First-principles data

At the DFT-r2SCAN level, model 2 of the a-SiO2/a-InGaZnO4 interface with a nearby O vacancy and added H (3.2 Å into the a-InGaZnO4 from interface 1) (remark: one site in one model; the defect moves or rebonds away from this site; an unsure charge correction; a lower structure may be missing; the passivant doesn't stay bonded at the defect; includes a wider rearrangement of the stack; not checked against measurements) shows a binding energy of H relative to a free H atom (positive if bound), charge state +2 before and after binding of 1.34 eV, an energy gain on capture of a free H atom (positive if bound), Fermi level at the a-InGaZnO4 valence band maximum of 4.36 eV, a hydrogen binding energy (positive when bound, relative to the free atom) for a midgap Fermi level in amorphous InGaZnO4 of 3.60 eV and a binding energy E_b referenced to an isolated H atom, positive for a bound state, for the Fermi level at the conduction band minimum of amorphous InGaZnO4 of 2.85 eV.